Simulation summary

DFT-r2SCAN predicts that a Zn atom (bonded to 4 O; 3.92 Å from the defect) at an O vacancy (charge +2; the missing O was bonded to 2 In and 2 Zn; nearest metals In at 2.2 Å, In at 2.4 Å, Zn at 2.7 Å, Zn at 2.9 Å and Zn at 3.1 Å) in amorphous InGaZnO4 quenched at 270 K/ps (remark: not checked against measurements; a learned potential made the glass; without the cell's charged background, about 0.2 eV higher per unit of positive charge; with the core hole its sign may differ) has an initial-state Zn 1s binding-energy shift (relative to its element's mean in the defect-free film) of 0.47 eV and an initial-state Zn 1s binding-energy shift (relative to the same atom without the defect) of 0.31 eV.